Computed values

Task: estimate the r2SCAN+rVV10 result for a (111) film of AuBi2 (about 8 Å thick, with Ag for the outermost Bi).
Answer: work function 4.62 eV

Task: estimate the GGA-PBEsol result for ordered PbS0.6Se0.4(11-20) surface [R-3m] (6.3 Å film).
Answer: work function 4.27 eV

Task: estimate the LDA result for CsCl-type ruthenium monosilicide(110) surface [Pm-3m] (4.1 Å film).
Answer: work function 5.07 eV

Q: What does GGA-PBE give for a magnesium-on-vanadium substitution (Mg_{V}) in a sheet of vanadium(III) chloride (VCl3) (12.5% Mg)?
A: The work function is 5.91 eV.

Task: estimate the GGA-PBEsol result for CGeSi2(10-10) surface [P63mc] (5.9 Å film).
Answer: work function 4.65 eV

Q: What does GGA-PBEsol give for CoNiO2(11-20) surface [R-3m] (7.0 Å film)?
A: The work function is 4.58 eV.

Task: estimate the PBEsol+D3(BJ)+SOC result for body-centered tetragonal indium(110) surface (13.5 Å film).
Answer: work function 3.98 eV
Experiment gives In (tetragonal, In type, I4/mmm) a work function of 4.08 eV.

Q: What does GGA-PBEsol give for Cu2Sb2Sr(100) surface [P4/nmm] (6.8 Å film)?
A: The work function is 4.12 eV.

Q: What does HSE give for a sheet of GeBi2Te4 [R3m] (2 layers) (remark: doubtful: the step to a band edge, which was taken from another method's bands, may not hold here)?
A: The work function is 4.38 eV.

Q: What does RPBE+D3 give for Li3N-type sodium nitride(11-20) surface (8.9 Å film)?
A: The work function is 2.17 eV.

Q: What does GGA-PBEsol give for a (001) film of CoFe (about 8 Å thick ({110} on the underlying cubic axes), with Ru for the outermost Fe)?
A: The work function is 5.03 eV.

Q: What does GGA-PBE give for NbO4Ti(100) surface [I-4m2] (3.9 Å film)?
A: The work function is 3.95 eV.

Q: What does AM05 give for B2 ruthenium aluminide(110) surface [Pm-3m] (8.4 Å film)?
A: The work function is 4.53 eV.

Task: estimate the GGA-PBE result for the (001) surface of TiW [P21/m] (20.5 Å film).
Answer: work function 2.73 eV

Task: estimate the GGA-PBEsol result for CoRe3(10-10) surface [P63/mmc] (4.6 Å film).
Answer: work function 4.83 eV

Task: estimate the LAK result for a sheet of SnPtS2Te2.
Answer: work function 4.38 eV

Task: estimate the GGA-PBEsol result for Ni5Pd(100) surface [C2/m] (7.5 Å film).
Answer: work function 4.66 eV

Task: estimate the GGA-PBE result for AuPZr4(101) surface [P4/mcc] (6.2 Å film).
Answer: work function 2.93 eV

Q: What does GGA-PBE give for a (001)-oriented film of AuCuSn (about 13 Å thick ({001} on the underlying tetragonal axes))?
A: The work function is 4.49 eV.

Task: estimate the r²SCAN result for a (001) film of NiSi (about 11 Å thick, with Pt for the outermost Ni).
Answer: work function 4.65 eV

Q: What does r²SCAN give for CoCuSn2(10-10) surface [P-3m1] (6.9 Å film)?
A: The work function is 4.38 eV.

Task: estimate the LDA result for the (10-10) surface of RbC8 [P6/mmm] (4.3 Å film).
Answer: work function 4.58 eV

Task: estimate the GGA-PBE result for LaLiO4V(100) surface [P4/nmm] (3.8 Å film).
Answer: work function 2.61 eV

Task: estimate the GGA-PBE result for ordered W0.5Mo0.5Si2(100) surface [C2/m] (11.7 Å film).
Answer: work function 4.46 eV

Q: What does LDA give for a (0001)-oriented film of PbTi3 (about 10 Å thick) (remark: doubtful: the cells may be in different spin or electronic states, so their differences needn't come from the stated change)?
A: The work function is 4.48 eV.

Task: estimate the GGA-PBEsol result for Co4HfSi4Zr(010) surface [C2/m] (3.7 Å film).
Answer: work function 4.74 eV

Task: estimate the PBE+rVV10L result for a (0001)-oriented film of silver (Ag) (about 14 Å thick, with Ti for the outermost Ag).
Answer: work function 4.50 eV

Q: What does GGA-PBEsol give for a (110)-oriented film of CuPtZr2 (about 9 Å thick, with Au for the outermost Cu)?
A: The work function is 3.85 eV.

Task: estimate the r²SCAN result for C2CrTi(11-20) surface [R-3m] (7.3 Å film) (remark: doubtful).
Answer: work function 4.39 eV

Task: estimate the GGA-PBE result for the (10-10) surface of Sn2CGe [P63mc] (13.5 Å film).
Answer: work function 4.67 eV

Q: What does GGA-PBEsol give for the (001) surface of Au [I4/mmm] (7.2 Å film)?
A: The work function is 5.00 eV.
Measurements on Au (fcc, Fm-3m) find a work function of 5.47 eV (single crystal, (001) face).

Q: What does LDA give for MnP-type palladium monogermanide(010) surface (5.3 Å film)?
A: The work function is 4.75 eV.